We ran r²SCAN on YScPdAg (P4mm) (remark: metallic, and in good metals electrons carry most of the heat) and found that its bulk over shear modulus is 3.36, its longitudinal sound speed is 4.28 km/s, its transverse sound speed is 1.98 km/s, its mean sound speed is 2.23 km/s, its Debye temperature is 241 K and its minimum lattice thermal conductivity is 0.61 W/(m K).